{"compound": "thermal ALD of Mo5Si3 on Si-terminated Mo5Si3(110) using Mo(N(CH3)2)4 followed by SiH4", "system": "doses: 10 Pa for 2 s then 100 Pa for 10 s, with 5 s purges", "method": "a mean-field microkinetic model on rev-vdW-DF2 (worse than guessing on published processes)", "remark": "this model missed its lab check; growth from the precursor alone may be false; the model has no sink for the precursor's carbon, so any that stays limits growth; saturation is unsure, as dense layers rebuild the surface; unlimited, CVD-like growth from an endless supply of gas, off the film's composition, with solid C favoured; the precursor alone deposits more if its residues can form a compound; not yet steady", "net Mo GPC at 200 °C [atoms/nm²]": 0.23, "net Si GPC at 200 °C [atoms/nm²]": 0.45}
{"compound": "thermal ALD of MoSi2 on the Si-terminated MoSi2(10-11) surface of the hexagonal phase, with MoF5, SiHCl3 and H2 as first, second and third reactants", "system": "doses: 10 Pa for 2 s then 100 Pa for 10 s then 100 Pa for 10 s, with 5 s purges", "method": "a mean-field microkinetic model on r²SCAN+rVV10//rev-vdW-DF2 (worse than guessing on published processes)", "remark": "this model missed its lab check; saturation is unsure, as dense layers rebuild the surface; no growth of MoSi2; that may be false, as this functional puts deposition too far uphill", "net Mo GPC at 100 °C [atoms/nm²]": 0.00, "net Si GPC at 100 °C [atoms/nm²]": 0.00, "net Mo GPC at 200 °C [atoms/nm²]": 0.00, "net Si GPC at 200 °C [atoms/nm²]": 0.00}